First-principles data

We ran HSE06 on Ga4P2AsSb (Cm) and found that its calculated E_g (direct) is 0.871 eV.
When InGa2Al3P6 (Cm) is calculated with PBEsol+D3, the hole conductivity effective mass (directional harmonic mean) is 0.285 m_0.
We ran PBEsol on ordered Mg₀.₅Zn₀.₅WO₄ (P2, monoclinic) (+1.2% axial strain in the [001] direction) and found that its V/N is 11.0 Å^3/atom.
When AgMnO₂ (silver manganese oxide) (P6₃/mmc, hexagonal) is calculated with vdW-DF (remark: not the ground state), the electronic density of states at the Fermi level N(E_F) is 0.590 states/eV per atom, the spin polarization around the Fermi energy is 79.22 % and the highest spin moment of any atom is 3.624 μB.
We ran PBEsol on sodium arsenide (Fm3̄m, cubic) (-1.5% axial strain in the [110] direction) (remark: without LO-TO splitting) and found that its ω_max(Γ) is 184 cm^-1.
When 1T-SnSe2 (P-3m1) (-2.25% uniaxial strain along [0001]) is calculated with MACE-MPA-0+D3(BJ) (machine-learned potential), the lowest zone-centre optic mode frequency (negative when imaginary) is 119.9 cm^-1.
When Pb₂AlTaO₆ (lead aluminum tantalum oxide) (P4/mmm, tetragonal) is calculated with SevenNet-l3i5 (machine-learned potential), the B_0 is 171 GPa.
When In4P2AsBi (R3m) is calculated with GFN1-xTB (tight binding), the G_VRH is 15.92 GPa, the polycrystalline Young's modulus (Hill) is 43.43 GPa, the elastic constant C11 is 78.21 GPa, the elastic constant C12 is 43.95 GPa, the elastic constant C13 is 38.67 GPa and the elastic constant C33 is 79.29 GPa.